DFT results

1. β-gallia (C2/m, monoclinic), osmium dopant on a gallium site, 6-fold O-coordinated Ga site, mean distance 2.00 Å, total magnetic moment 2 μB for q = +1 and 1 μB for q = 0: DD-r2SCAN (remark: such barriers missed their lab check, and real ones can be far lower) classical capture barrier from the configuration-coordinate curves (electron capture at charge +1) 0.12 eV, Marcus capture barrier (electron capture at charge +1) 0.11 eV
2. CuAu-I ordered In$_{0.5}$Ga$_{0.5}$As (P-4m2, tetragonal), arsenic on the gallium site, M$_{tot}$ = 0 μ_B at q = +2, M$_{tot}$ = 1 μ_B at q = +1: DFT-r2SCAN (remark: such barriers missed their lab check, and real ones can be far lower) classical capture barrier from the configuration-coordinate curves (electron capture at charge +2) 0.03 eV, Marcus capture barrier (electron capture at charge +2) 0.03 eV, classical capture barrier from the configuration-coordinate curves (hole capture at charge +1) 0.03 eV, Marcus capture barrier (hole capture at charge +1) 0.03 eV
3. diamond cubic silicon (Fd-3m, cubic), silicon–arsenic complex (Si$_\text{i}$–As$_\text{Si}$), M$_{tot}$ = 0 μ_B at q = +1, M$_{tot}$ = 1 μ_B at q = 0: HISS (remark: it has rearranged away from the named sites; one vibration describes it poorly; such barriers missed their lab check, and real ones can be far lower) classical capture barrier from the configuration-coordinate curves (hole capture at charge 0) 0.23 eV, Marcus capture barrier (hole capture at charge 0) 0.01 eV
4. alpha-germanium, nitrogen–carbon complex (N$_\text{Ge}$–C$_\text{Ge}$), M$_{tot}$ = 1 μ_B at q = 0, M$_{tot}$ = 0 μ_B at q = -1: HISS (remark: from an extrapolated curve; such barriers missed their lab check, and real ones can be far lower) classical capture barrier from the configuration-coordinate curves (hole capture at charge -1) 0.40 eV
5. wurtzite AlN (P63mc), Zn on Al's site next to a vacancy of N, net spin 1 μB at charge +1 and 0 μB at charge 0: DD-r2SCAN (remark: from an extrapolated curve; such barriers missed their lab check, and real ones can be far lower) classical capture barrier from the configuration-coordinate curves (hole capture at charge 0) 0.27 eV
6. sphalerite zinc telluride, zinc vacancy, M$_{tot}$ = 1 μ_B at q = -1, M$_{tot}$ = 0 μ_B at q = -2: DFT-HSE06 (remark: from an extrapolated curve; such barriers missed their lab check, and real ones can be far lower) classical capture barrier from the configuration-coordinate curves (hole capture at charge -2) 0.33 eV, Marcus capture barrier (hole capture at charge -2) 0.20 eV
7. tetragonal germanium oxide, chromium dopant on a germanium site, M$_{tot}$ = 1 μ_B at q = +1, M$_{tot}$ = 2 μ_B at q = 0: DD-r2SCAN (remark: a lower electronic state was found; such barriers missed their lab check, and real ones can be far lower) classical capture barrier from the configuration-coordinate curves (hole capture at charge 0) 0.05 eV, Marcus capture barrier (hole capture at charge 0) 0.05 eV
8. baddeleyite-type hafnium dioxide, hydrogen–indium complex (H$_\text{i}$–In$_\text{Hf}$), overall spin moment 1 μB when the defect charge is -1, 0 μB when it is -2, metastable arrangement when it is -2: DFT-r2SCAN (remark: one charge is never the lowest (negative U); the pair isn't bound at some charges; one charge would lose its carrier to a band; such barriers missed their lab check, and real ones can be far lower) classical capture barrier from the configuration-coordinate curves (electron capture at charge -1) 0.33 eV
9. hexagonal gallium(III) nitride, hydrogen–manganese complex (H$_\text{i}$–Mn$_\text{Ga}$), M$_{tot}$ = 4 μ_B at q = +1, M$_{tot}$ = 5 μ_B at q = 0: DD-r2SCAN (remark: from an extrapolated curve; such barriers missed their lab check, and real ones can be far lower) classical capture barrier from the configuration-coordinate curves (hole capture at charge 0) 0.15 eV
10. Si2N2O (Cmc21), Cu on Si's site, net spin 4 μB at charge +1 and 3 μB at charge 0: DD-r2SCAN (remark: from an extrapolated curve; such barriers missed their lab check, and real ones can be far lower) classical capture barrier from the configuration-coordinate curves (hole capture at charge 0) 0.08 eV
11. beta-Si3N4 (P63/m), C on Si's site next to Ge on Si's site, net spin 1 μB at charge -1 and 0 μB at charge -2: DFT-HSE06 (remark: from an extrapolated curve; such barriers missed their lab check, and real ones can be far lower) classical capture barrier from the configuration-coordinate curves (hole capture at charge -2) 1.41 eV
12. zinc blende Si$_{0.5}$Ge$_{0.5}$, silver dopant on a silicon site, ordered-alloy cell, N↑ − N↓ equivalent to 1 μB with defect charge 0 and 2 μB with defect charge -1: DFT-r2SCAN (remark: the spin is unsure; the carrier changes its orbital on the way; such barriers missed their lab check, and real ones can be far lower) classical capture barrier from the configuration-coordinate curves (electron capture at charge 0) 0.65 eV, Marcus capture barrier (electron capture at charge 0) 0.72 eV, Marcus capture barrier (hole capture at charge -1) 0.43 eV